DFT results

InAl2As3 (space group #9) by HSE06 hybrid DFT → calculated E_gap 2.04 eV